DFT results

LC-ωPBE-D3(BJ)/SMD//B3LYP-D4 predicts that the conversion of Si(OH)(NH2)2(OSiH3) and H3PO4 to Si(OH)(NH2)2(OP(O)(OH)2) and SiH3(OH) in aqueous medium (un-ionized molecules at 1 M in pure water, without explicit solvation) (remark: checked against only a few measurements) has a free energy of reaction ΔG_r (T = 25 °C) of -21.5 kJ mol⁻¹.
r2SCAN+rVV10 predicts that MeSH adsorbed on hydroxylated α-Al2O3(0001), with 15.3 bridging OH per nm² (coverage 0.73 per nm², intact) (remark: not checked against measurements) has an energy of adsorption, negative when adsorption is favorable of -0.49 eV.
r²SCAN predicts that Zn diffusion via vacancies in titanium disilicide [Fddd, orthorhombic] (substituting for Si, as a complex with a vacant Si site, axes ordered a < b < c) has a net atomic charge of Zn from Bader analysis, lowest-energy state of -0.18 e, a μ(Zn) in the lowest-energy state of 0.0 μB, a defect relaxation volume in the ground state of 3.2 Å³, a closest Zn-Si contact in the lowest-energy structure of 2.57 Å and a closest Zn-Ti contact in the lowest-energy structure of 2.62 Å.
transition-state theory on r2SCAN+rVV10 predicts that the reaction Mo(NMe2)4 → Mo(NMe2)3* + NMe2* (Mo(NMe2)4 = tetrakis(dimethylamido)molybdenum) at a full inhibitor layer of aniline (bound by aniline → C6H6N* + ½ H2; 2.0 per nm²) on clean tungsten (110) surface (supercell area 1.48 nm², p_gas = 10 Pa) (remark: not checked against measurements; its electronic state is in doubt; with estimated vibrations) has a base-10 logarithm of the Arrhenius A factor for reaction from the adsorbed precursor state in s⁻¹ at 250 °C of 8.6 and a log10 of the rate constant from the adsorbed state in s⁻¹ at 250 °C of -8.8.
r²SCAN predicts that Cl on O's site in amorphous In-Ga-Zn oxide (In:Ga:Zn = 4:2:3) (at an O site originally bonded to Ga at 1.89 Å, Ga at 1.92 Å, In at 2.29 Å, In at 2.30 Å, Fermi level at the conduction band minimum, against ½Cl2 and ½O2) (remark: a learned potential made the glass; not checked against measurements; one site in one model) has a charged-state formation energy (q = +1) of 2.08 eV.
ωB97X-D3(BJ) gives gaseous Sn(OMe)3 (name: trimethoxotin) a Sn partial atomic charge (Hirshfeld) of 0.62 e, a stockholder (Hirshfeld) charge per MeO ligand of -0.21 e, a Sn Hirshfeld spin population of 0.56 and an integrated Hirshfeld spin density on each methoxo ligand of 0.15.
harmonic transition-state theory on RPBE//rev-vdW-DF2 predicts that the reaction (MeCp)* + O* → cyclo[C(CH2)CHCHCHCH]* + OH* on Rh(111) (remark: the barrier may be too low, as DFT didn't follow the whole path) has a log10 k_fwd (s⁻¹ per site, unit coverages) at 200 °C of 1.6, a log10 k_fwd (s⁻¹ per site, unit coverages) at 300 °C of 3.6, a log10 k_fwd (s⁻¹ per site, unit coverages) at 400 °C of 4.9 and a log10 of the reverse rate constant in s⁻¹ at 300 °C, per site at unit coverages of 4.2.
r2SCAN+rVV10 gives wurtzite Al0.75Sc0.25N with Mg on 4.17% of the cation sites and O on 4.17% of the anion sites (stress-free, one quasi-random Al34Sc12Mg2N46O2 cell) a cell volume normalised by the number of cation sites of 22.56 Å³, a c/a lattice parameter ratio of 1.551 and an internal parameter u averaged over the cell of 0.3916.
r²SCAN predicts that a Si dangling bond (backed by three O) near the interface of nitrided SiO2 on Si(001) (5.9 Å into the amorphous SiO2 from interface 1, Fermi level at the VBM of Si, against H2 molecules) (remark: one site in one model; not checked against measurements) has a defect formation energy from the H-passivated site, charge state +1 of 1.97 eV, a defect formation energy from the H-passivated site, charge state 0 of 1.77 eV and a defect formation energy from the H-passivated site, charge state -1 of 3.31 eV.
r2SCAN+rVV10 gives a 180° wall with an (110) wall plane in the polar o-phase (Pca2_1) of Hf0.75Zr0.25O2 (with the tetragonal pattern kept and the polar layers in register, cations ordered with one Zr in each 12-atom cell) (remark: not checked against measurements) a calculated bandgap (of a single domain, on the supercell's k-mesh) of 4.71 eV, a calculated bandgap (with the walls, on the supercell's k-mesh) of 4.61 eV, a valence-band edge shift with respect to the single domain of 0.11 eV and a CBO relative to a single domain of 0.01 eV.
r2SCAN+rVV10 gives polar orthorhombic (Pca21) ZrO2 with Sr on 6.25% of the cation sites and compensating vacancies on 3.12% of the O sites, with the dopants filling adjacent cation planes in turn, normal to the polar phase's b axis (stress-free, Zr30Sr2O62 cell, single domain, axis 1 the long one and 3 along the polarization as counted from fluorite) (remark: not checked against measurements) a stiffness coefficient C11 of 326 GPa, a stiffness coefficient C22 of 344 GPa, a stiffness coefficient C33 of 359 GPa, a stiffness coefficient C23 of 121 GPa, a stiffness coefficient C13 of 104 GPa and a stiffness coefficient C12 of 131 GPa.
LDA predicts that Hf0.5Zr0.5O2 in the tetragonal P42/nmc structure with Ga replacing 6.25% of the cations and F replacing 3.12% of the anions (fully relaxed, single Hf15Zr15Ga2O62F2 SQS) (remark: not checked against measurements) has a smallest of the three pseudocubic lattice parameters of 5.017 Å, a median of the three pseudocubic lattice parameters of 5.018 Å and a longest edge of the pseudocubic cell of 5.128 Å.
r²SCAN gives polar orthorhombic (Pca21) HfO2 with Lu on 3.12% of the cation sites and Nb on 3.12% of the cation sites (stress-free, one quasi-random Hf30LuNbO64 cell, single domain, axis 1 the long one and 3 along the polarization as counted from fluorite) (remark: not checked against measurements) an e33 of -1.28 C m⁻², an e31 of -1.97 C m⁻², an e32 of -1.50 C m⁻², an e15 of -0.31 C m⁻² and an e24 of 0.65 C m⁻².
HSE06-D3(BJ)//r2SCAN+rVV10 gives the reaction SiCl2(g) → SiCl2* (addition to dangling bonds; the Si atom bridges the two sites) at the two atoms of one dimer (bare Si and bare Si) on Cl-terminated Si(001)-(2×1) except at the reaction site (surface supercell of 2.36 nm²) (remark: not checked against measurements; one of the step's bonds has already formed) an adsorption energy before reaction (negative if bound) of -1.79 eV.
ωB97X-D3(BJ) gives gaseous PClBr2⁻ (doublet, anion of: dibromochlorophosphine) a harm. freq. (mode 1/6, ascending) of 35 1/cm, a harm. freq. (mode 2/6, ascending) of 114 1/cm, a harm. freq. (mode 3/6, ascending) of 134 1/cm, a harm. freq. (mode 4/6, ascending) of 164 1/cm, a harm. freq. (mode 5/6, ascending) of 218 1/cm and a harm. freq. (mode 6/6, ascending) of 506 1/cm.
PBEsol (partly with r2SCAN force constants) + T-matrix and Boltzmann transport gives Cl on N's site in BN [F-43m] (charge +2, no free-carrier scattering, 1e20 defects/cm³) (remark: the same calculation in r2SCAN missed its lab check on dopants that give free carriers; the defect's scattering is probably a little low; from a small supercell, whose images affect the defect strongly) a k_L (T = 200 K) of 901 W/(m K), a k_L (T = 400 K) of 350 W/(m K) and a k_L (T = 600 K) of 274 W/(m K).
RPBE predicts that a fully strained (unrelaxed in-plane) epitaxial Ni layer on Cu(100) (remark: the same calculation in r2SCAN+rVV10 missed its lab check on wetting) has a ΔE per atom for adding monolayer 1 from unstrained bulk metal (< 0 for wetting) of 0.42 eV, a differential formation energy per atom of monolayer 2 (reference: unstrained bulk metal) of -0.08 eV, a differential formation energy per atom of monolayer 3 (reference: unstrained bulk metal) of 0.01 eV, an energy per unit area to cover the bare substrate with one monolayer taken from the bulk metal of 1.00 J/m^2, a binding energy per atom of the first monolayer relative to free atoms (positive = bound) of 3.71 eV and an energy of the substrate-capped first monolayer relative to the uncapped overlayer, per film atom of -0.34 eV.
r2SCAN+rVV10 predicts that polar orthorhombic (Pca21) HfO2 with Y on 6.25% of the cation sites, Gd on 6.25% of the cation sites and compensating vacancies on 3.12% of the O sites (stress-free, one quasi-random Hf28Y2Gd2O62 cell) has a cell volume normalised by the number of cation sites of 33.97 Å³ and a mean polar off-site displacement of the anion sublattice from fluorite of 0.246 Å.
r²SCAN predicts that an H atom (neighbours In at 1.85 Å (which has 5 O), In at 2.14 Å (4 O); nearest O at 2.56 and 2.78 Å) at an O vacancy holding one H (charge -1; as H on metal; the missing O was bonded to 3 In; nearest metals In at 2.1 Å, In at 2.1 Å, In at 3.1 Å, In at 3.6 Å and Ga at 3.7 Å) in amorphous 10:1:1 indium-gallium-zinc oxide (remark: such values missed their lab check, which had only other elements; a learned potential made the glass; it may ionize in a larger cell; metals trap two of the electrons, and in HSE06 such forms are almost never as stable as charge +1; includes a lasting rearrangement of the glass) has a C_Q(²H) of 0.038 MHz and a quadrupole asymmetry parameter η of 0.52.
r2SCAN+rVV10 predicts that a freestanding (-101)-oriented monoclinic ZrO2 (P21/c) thin film with a thickness of 10 cation layers (no adsorbates) (remark: this method missed its lab check) has a percentage change from bulk in the separation of cation layers 1 and 2 (labelled from the surface inwards, mean of upper and lower faces) of -12.4 %, a percentage change from bulk in the separation of cation layers 2 and 3 (labelled from the surface inwards, mean of upper and lower faces) of -6.0 %, a percentage change from bulk in the separation of cation layers 3 and 4 (labelled from the surface inwards, mean of upper and lower faces) of 1.6 %, a percentage change from bulk in the separation of cation layers 4 and 5 (labelled from the surface inwards, mean of upper and lower faces) of -1.7 % and a percentage change from bulk in the separation of cation layers 5 and 6 (labelled from the surface inwards, mean of upper and lower faces) of -0.8 %.
r2SCAN+rVV10 predicts that the P21/c monoclinic phase of HfO2 with Ba dopants at 3.12% of cation sites and charge-neutralizing O vacancies at 1.56% of sites (in-plane lattice fixed to the polar phase's (111) plane at -2% biaxial strain, most stable orientation of this phase, one Hf31BaO63 special quasirandom structure) (remark: not checked against measurements; the monoclinic phase is strongly distorted) has a film energy relative to the polar orthorhombic phase (Pca2_1) film of 23.6 meV per formula unit.
RPBE on rescaled r2SCAN geometries gives a free-standing (110) nanofilm (thickness 2.28 nm) of copper [Fm-3m, cubic] (number of atomic layers N = 18) (remark: this method missed its lab check on elements' work functions) a Φ of 4.22 eV.
rev-vdW-DF2 predicts that the surface reaction CH2CO_ads → CH2_ads + CO_ads on CoSi2(111), Si termination has a C–C distance at the transition state (breaking bond) of 2.45 Å, an imaginary frequency of the transition state (magnitude, rigid slab) of 113 1/cm, a net adsorbate charge at the transition state from Bader analysis of -1.45 e and a ΔE_ZPE‡ for the forward reaction of -0.07 eV.
r2SCAN + T-matrix and Boltzmann transport predicts that Cu on Si's site in 3C-SiC [F-43m] (neutral, 3 unpaired electrons) (remark: this method missed its lab check; leaves out scattering by the defect's spin or reorientation; may not be converged in the phonon mesh) has a defect density required to reduce the lattice thermal conductivity by 10% at room temperature of 3.4e+18 cm^-3 and a defect density required to reduce the lattice thermal conductivity by 50% at room temperature of 8.4e+19 cm^-3.